SiAs₂Te₄ (space group R3̄m); r2SCAN+rVV10; PDOS(EF) of silicon 3p orbitals per eV per atom of Si: 0.038; PDOS(EF) of arsenic 4s orbitals per eV per atom of As: 0.001; PDOS(EF) of arsenic 4p orbitals per eV per atom of As: 0.037; PDOS(EF) of tellurium 5s orbitals per eV per atom of Te: 0.002; PDOS(EF) of tellurium 5p orbitals per eV per atom of Te: 0.023
Nb-Ga-Al compound Nb₆GaAl (space group Pm3̄); r2SCAN meta-GGA; imaginary part of the interband dielectric function at 3 eV: 23; imaginary part of the interband dielectric function at 5 eV: 10
Na₂BeSiO₄ (space group P2₁/c); r2SCAN meta-GGA; elastic constant C11: 185 GPa; elastic constant C12: 70.7 GPa; elastic constant C13: 71.4 GPa; elastic constant C22: 149 GPa; elastic constant C23: 38.9 GPa; elastic constant C33: 165 GPa
cobalt nickel copper nitride Co₂NiCuN (space group P4/mmm); r2SCAN meta-GGA; Co–N nearest-neighbor distance: 1.86 Å; Ni–N nearest-neighbor distance: 1.87 Å; Ni–Cu nearest-neighbor distance: 2.63 Å
RbAs2F7 (space group P1); r2SCAN meta-GGA; calculated band gap Eg: 5.47 eV
Mg15Zr (space group P-6m2); r2SCAN meta-GGA; ε′(633 nm): -25; imaginary part of the relative permittivity at 633 nm: 18
Ag₂(NO₃)Br (space group Pnma); r2SCAN meta-GGA; electron density-of-states effective mass: 2.7 mₑ; electron effective density of states (Nc) at 300 K: 1.1e+20 cm^-3; energy distance from the lowest conduction band to the next: 0.00 eV; hole effective mass: 3.0 mₑ; valence-band density-of-states effective mass: 6.1 mₑ; Nv at 300 K: 3.8e+20 cm^-3
NaCa6TiSi4O16(O2) (space group P-1); r2SCAN meta-GGA; O–O nearest-neighbor distance: 1.34 Å; Si–O nearest-neighbor distance: 1.60 Å; Ti–O nearest-neighbor distance: 1.89 Å; Ca–O nearest-neighbor distance: 2.22 Å; Na–O nearest-neighbor distance: 2.31 Å
Ni₇GaAs₂Te₂ (space group I4/mmm); r2SCAN meta-GGA; average net Bader charge per Ni atom: -0.01 e; average net Bader charge per Ga atom: 0.42 e; average net Bader charge per As atom: -0.16 e; average net Bader charge per Te atom: 0.00 e
Ra3Y4O9 (space group R32); r2SCAN shifted to the HSE06 gap; RI (long-wavelength limit): 1.96; ion-clamped dielectric constant: 3.84; n at 589 nm: 2.00; long-wavelength Δn: 0.048; birefringence value (Δn) at λ = 589 nm: 0.055; Vd: 35
Bi₂ScS₄Br (space group C2/m); r2SCAN+rVV10; electron effective mass me* along the b direction: 0.38 mₑ; me* (6° from [100]): 1.4 mₑ; electron mass 6° off the ab-plane normal: 2.3 mₑ
RbMn(CN)₃ (space group P2₁/c); r2SCAN meta-GGA; electron effective mass: 2.30 mₑ
C₁₃H₁₃N (space group P2₁); r2SCAN+rVV10 shifted to the HSE06 gap; RI (long-wavelength limit): 1.84; ion-clamped dielectric constant: 3.40; n at 589 nm: 1.91; long-wavelength Δn: 0.462; birefringence value (Δn) at λ = 589 nm: 0.547; Vd: 16
sodium calcium tantalum oxide Na₂Ca₂Ta₃O₁₀ (space group I4/mmm); r2SCAN meta-GGA; PDOS(EF) of calcium 3d orbitals per eV per atom of Ca: 0.036; PDOS(EF) of tantalum 5d orbitals per eV per atom of Ta: 0.38; PDOS(EF) of oxygen 2p orbitals per eV per atom of O: 0.019
HfZr2IrAu2Al3 (space group Amm2); r2SCAN meta-GGA (remark: metallic, and in good metals electrons carry most of the heat); bulk-to-shear modulus ratio: 2.07; longitudinal wave speed cL: 4.94 km/s; vt: 2.68 km/s; average sound velocity: 2.99 km/s; Debye temperature θD: 339 K; minimum lattice thermal conductivity: 0.83 W/mK
Cs₂KFe(CN)₆ (space group P2₁/c); r2SCAN meta-GGA; bulk-to-shear modulus ratio: 3.15; longitudinal wave speed cL: 3.12 km/s; vt: 1.47 km/s; average sound velocity: 1.66 km/s; Debye temperature θD: 177 K; minimum lattice thermal conductivity: 0.43 W/mK
Ta-Mn-Fe compound Ta₃Mn₂Fe (space group P4/mmm); r2SCAN meta-GGA; Fermi-level density of states g(EF) in the presence of SOC: 0.57 per eV per atom; E_coh with spin-orbit coupling: 5.71 eV per atom
iron titanium oxide Fe₂TiO₄ (space group C2/c); r2SCAN+U; compression modulus: 160 GPa; vs lab value: Fe2TiO4 (spinel, Fd-3m): bulk modulus = 147 GPa
Sc₃Ru₃SiSb₂ (space group P6̄2m); r2SCAN meta-GGA; Sb quadrupolar coupling magnitude: 120 MHz; Sb NQR frequency ν_NQR (highest line): 36.0 MHz
α-Bi(SeO₃)Cl; r2SCAN meta-GGA; heat of formation: -1.10 eV per atom
Ta3Mo (space group P4/nmm); r2SCAN meta-GGA; ε′(633 nm): 1.5; imaginary part of the relative permittivity at 633 nm: 19
Y2Rh3Sn5 (space group Cmc21); r2SCAN meta-GGA; electron occupation of the 5p subshell per tin atom: 2.6; centroid of the occupied Sn 5p PDOS (EF = 0): -3.14 eV
CsYGe₂Cl₈ (space group P1̄); r2SCAN+rVV10; me* (12° from [100]): 0.50 mₑ; electron effective mass along a direction 3° from [111]: 2.3 mₑ; electron effective mass along a direction 7° from [011̄]: 10 mₑ
titanium tin sulfide TiSnS₂ (space group P3m1); r2SCAN+rVV10; Fermi-level density of states g(EF) in the presence of SOC: 0.59 per eV per atom